DFT results

| Crystal | System | Functional | Remark | Ground-state Bader charge of C [e] | C Bader charge (core-hole state, incl. hole charge) [e] | Change in adsorbate Bader electron population from the ground state to the core-hole state (overestimates electron transfer) |
|---|---|---|---|---|---|---|
| Mo(110) slab with a p(2×1) array of O adatoms in threefold-coordinated hollows (½ monolayer) | C atom (in CH3S; bonded to 3 H and S) of reacted MeSH (split into CH3S (on Mo) and H (on Mo)), coverage 0.89 per nm² | r2SCAN on r2SCAN+rVV10 geometries | other products may be lower | -0.14 | -1.12 | 0.66 |
| clean Co(0001) | C atom (in C2H5S; bonded to 2 H, C and S) of the adsorbed product of the step EtSH → SEt* + H* (EtSH dissociates at a bond to H), coverage 1.19 per nm² | r2SCAN on r2SCAN+rVV10 geometries | the product may have lower forms | -0.02 | -1.03 | 0.69 |